Simulation summary

Fe<sub>2</sub>NiPt<sub>4</sub>Cu [P4mm] by r²SCAN -> largest local moment 3.31 μ_B, magnetic polarization J 0.93 T, magnitude of the spin polarisation of the Fermi-level density of states 52 %, energy of the lowest non-ferromagnetic order relative to the ferromagnetic state 6 meV per magnetic atom
Mn4OF6 [P42/nmc] by r2SCAN+U -> largest local moment 4.18 μ_B, magnetic polarization J 0.00 T, energy of the lowest non-ferromagnetic order relative to the ferromagnetic state -25 meV per magnetic atom
Hf<sub>4</sub>Mn<sub>2</sub>In<sub>5</sub> [P2/m] by r²SCAN -> largest local moment 2.83 μ_B, magnetic polarization J 0.23 T, magnitude of the spin polarisation of the Fermi-level density of states 16 %, energy of the lowest non-ferromagnetic order relative to the ferromagnetic state 5 meV per magnetic atom
NaSmCoWO<sub>6</sub> [P2<sub>1</sub>] by r2SCAN+rVV10 (remark: 4f moments left out) -> largest local moment 2.54 μ_B, magnetic polarization J 0.00 T, energy of the lowest non-ferromagnetic order relative to the ferromagnetic state -6 meV per magnetic atom
Co(HCO<sub>2</sub>)<sub>2</sub>·2H<sub>2</sub>O [P2<sub>1</sub>/c] by r2SCAN+U -> largest local moment 2.64 μ_B, magnetic polarization J 0.00 T, energy of the lowest non-ferromagnetic order relative to the ferromagnetic state -2 meV per magnetic atom
Magnéli phase tetravanadium heptoxide by r2SCAN+U -> largest local moment 1.43 μ_B, magnetic polarization J 0.63 T, energy of the lowest non-ferromagnetic order relative to the ferromagnetic state 7 meV per magnetic atom
Ce<sub>3</sub>FeC<sub>3</sub> [Cmcm] by r²SCAN -> largest local moment 1.60 μ_B, magnetic polarization J 0.30 T, magnitude of the spin polarisation of the Fermi-level density of states 21 %, energy of the lowest non-ferromagnetic order relative to the ferromagnetic state 4 meV per magnetic atom
Cs<sub>24</sub>Cr<sub>7</sub>O<sub>25</sub>(TeO<sub>3</sub>) [P1] by HSE06 (remark: the magnetic order is undecided) -> largest local moment 1.52 μ_B, magnetic polarization J 0.02 T, energy of the lowest non-ferromagnetic order relative to the ferromagnetic state -28 meV per magnetic atom